Simulation summary

Calculations on the reaction PhPO3H2 → C6H6O3P* + H* (by O-H scission, opening one of the surface's Si-O bonds; PhPO3H2 = phenylphosphonic acid) on methylated amorphous SiO₂ as a model for SiOCH, with 2.8 Si–CH₃ nm⁻² and 1.4 OH nm⁻² (1.45 nm² cell) with r2SCAN+rVV10 (remark: this method missed its lab check on barriers; a lower path may exist; one patch of a glass that a learned potential made; the slab may have a lower form) yield an activation barrier from the adsorbed state of 1.73 eV and a TS energy relative to separated reactants of 0.30 eV.
With HSE, we obtain for the N_O defect in zircon-type ZrSiO₄ (charge 0, spin 1/2, about Cs symmetry, nucleus: Si with 3 O at 1.62 Å and 1 N at 1.71 Å, 1.71 Å from the atom with the most spin) (remark: the isotropic part lacks core polarization) an isotropic ²⁹Si hyperfine parameter A_iso of 33.9 MHz and a silicon-29 dipolar hyperfine coupling constant (A∥ − A_iso)/2 of 1.04 MHz.
Calculations on the aqueous conversion of [La(C2H4NO2)(H2O)8]²⁺ (tricapped trigonal prismatic, singlet, ligand bound by 1 carboxyl O) to [La(C2H4NO2)(H2O)6]²⁺ (dodecahedral, singlet, ligand bound by 1 amine N and 1 carboxyl O) (balanced by liquid water; ligand, in any protonation state: glycinate) with r2SCAN-D4/SMD//B3LYP-D4 with no outer waters (remark: not checked against measurements) yield a standard Gibbs free energy change at 25 °C of 1.8 kJ/mol.
With r2SCAN+rVV10, we obtain for a C atom (bonded to 3 H and C) of intact adsorbed MeCHO on amorphous HfO2 with 6.7 OH per nm² (coverage 0.84 per nm²) (remark: one small patch, and a learned potential made the glass; a bond of the surface opens) an interatomic distance between bonded C and H atoms of 1.09 Å, an internuclear distance of the carbon-carbon bond of 1.50 Å and a vertical offset Δz from the highest non-H atom of the pre-adsorption surface of 0.4 Å.
Calculations on Cu on La's site in hexagonal La2O3 (space group P-3m1) (in its lowest form at each charge) with HSE (remark: the supercell may bias an open shell's anisotropy; not checked against measurements) yield a lowest principal value of the elastic dipole tensor for q = -1, EF = E_VBM (positive = expansive) of -6.5 eV, a P2 (principal elastic dipole components ordered P1 ≤ P2 ≤ P3, positive = expansive), q = -1, EF = E_VBM of 0.4 eV and a largest principal value of the elastic dipole tensor in charge state -1 with the Fermi level at the VBM (positive for lattice expansion) of 3.1 eV.
With GGA-PBEsol, we obtain for wurtzite AlN with Zn on 8.33% of the cation sites and Hf on 8.33% of the cation sites ((0001) film at +1% biaxial strain, one quasi-random Al40Zn4Hf4N48 cell) (remark: not checked against measurements) an a of 3.201 Å and a c-axis lattice parameter of 4.971 Å.
With harmonic transition-state theory on r2SCAN+rVV10//rev-vdW-DF2, we obtain for the decomposition of surface-bound SiH₂Br to surface-bound SiH₂ and bromine adatom on Mo(321) (remark: the same calculation in rev-vdW-DF2 missed its lab check on barriers) a log10 of the forward rate coefficient in s⁻¹ at 200 °C of 11.1, a log10 of the forward rate coefficient in s⁻¹ at 300 °C of 11.4, a log10 of the forward rate coefficient in s⁻¹ at 400 °C of 11.5 and a log₁₀(k_−1/s⁻¹), reverse step, per site with θ = 1 for each reacting adsorbate, T = 300 °C of -2.3.
With ωB97M-V/SMD//B3LYP-D4, we obtain for the aqueous cleavage of the Si-N bond of Si(OH)3-NHCH3 (a cluster model of SiCN) by water (3 further explicit waters, in pure water, associative path) (remark: this method missed its lab check; ωB97M-V's Si-N barriers are far below those from measured etch rates) a ΔG‡ component at 25 °C from the electronic energy in vacuum of -15.9 kJ/mol, a continuum solvation contribution to the Gibbs energy of activation at 25 °C of 1.2 kJ/mol, a zero-point energy contribution to the Gibbs free energy of activation at 25 °C of 16.1 kJ/mol, a thermal enthalpy component of the free energy barrier at 25 °C of -6.0 kJ/mol and an entropic contribution (−TΔS‡) to the Gibbs free energy of activation at 25 °C of 56.3 kJ/mol.